Computed values

Q: What does HSE06 on r2SCAN geometries give for a Zn atom (bonded to 4 O; 4.00 Å from the defect) at an O vacancy holding one H (charge -1; as H on metal; the missing O was bonded to 1 In, 1 Ga and 2 Zn; nearest metals Ga at 1.7 Å, Zn at 2.0 Å, Zn at 2.4 Å, In at 3.1 Å and Ga at 3.2 Å) in am-InGaZnO4 (remark: such values missed their lab check; a learned potential made the glass; it may ionize in a larger cell; metals trap two of the electrons, and in HSE06 such forms are almost never as stable as charge +1; the sign means little, as η is near 1)?
A: The ⁶⁷Zn C_Q is 19.1 MHz.

Task: estimate the RPBE result for S diffusion along the coincidence interface of Cu(111) with β-Si3N4(0001) (matched at 9:1 surface cells, rotated by 0°, Si3N4 strained by -0.3% and -0.3%) (remark: the same calculation in r2SCAN missed its lab check; an idealized interface).
Answer: segregation energy, E_seg, with respect to the most stable bulk site in Cu (negative for attraction) -1.06 eV

Task: estimate the RPBE-D3//r2SCAN+rVV10 result for AlCl3 adsorbed on hydroxylated monoclinic HfO2(001), with 7.6 bridging OH per nm² (coverage 0.95 per nm², intact) (remark: not checked against measurements; at best metastable, as a reacted form is lower in r2SCAN+rVV10).
Answer: energy of adsorption from half an isolated Al2Cl6 molecule -1.72 eV

Task: estimate the ωB97X-D3(BJ) result for gaseous ReO2Cl3⁺ (doublet, cation of: trichlorodioxorhenium).
Answer: Hirshfeld charge on Re 0.84 e, Hirshfeld charge q(O) per atom -0.11 e, lowest Cl Hirshfeld atomic charge 0.07 e, most positive Hirshfeld charge on a single Cl atom 0.16 e, integrated spin density on the Re atom (Hirshfeld partitioning) 0.01 and Hirshfeld spin population on each O atom 0.00

Task: estimate the rev-vdW-DF2 result for N adatom on Ru(0001) already carrying 3.9 CN species/nm² (slab area 1.02 × 10⁻¹⁴ cm² per cell).
Answer: net Bader charge of the adsorbate -0.81 e, ΔWF on adsorption 0.09 eV and top harmonic vibrational frequency of the adsorbed species 578 cm-1

Task: estimate the rev-vdW-DF2 result for CH(ads) → C(ads) + H(ads) on HfN(100) with Hf/N termination (remark: not checked against measurements; the program warned about an electronic state).
Answer: ΔE of reaction with adsorbates at infinite separation 0.18 eV

Q: What does transition-state theory with Eckart tunneling on PW6B95-D3(BJ)//ωB97X-D3(BJ) give for the gas-phase ligand exchange Ru(CH3)Cp(CO)2 + AlH3 → RuHCp(CO)2 + AlH2(CH3) (remark: not checked against measurements)?
A: The base-10 logarithm of the limiting high-pressure rate constant k∞ in cm³ molecule⁻¹ s⁻¹ at 100 °C is -23.7, the base-10 logarithm of the limiting high-pressure rate constant k∞ in cm³ molecule⁻¹ s⁻¹ at 200 °C is -21.6, the base-10 logarithm of the limiting high-pressure rate constant k∞ in cm³ molecule⁻¹ s⁻¹ at 300 °C is -20.1 and the base-10 logarithm of the limiting high-pressure rate constant k∞ in cm³ molecule⁻¹ s⁻¹ at 400 °C is -19.1.

Q: What does PBEsol ΔSCF on r2SCAN+rVV10 geometries give for a Cl atom (in ClHf; bonded to Hf) of the adsorbed product of the step O-H* + (O)2HfCl2* → (O)3HfCl* + HCl (earlier: HfCl4 binds at O-H and loses Cl as HCl, then the grafted group loses Cl as HCl to another O-H) on hydroxylated α-Al2O3(0001), with 15.3 bridging OH per nm² (coverage 0.73 per nm²) (remark: not checked against measurements; the product may have lower forms)?
A: The Cl 2p3/2 core-electron binding energy shift (ΔCEBE) relative to Cl bound to Hf in an isolated HfCl4 molecule is -3.14 eV.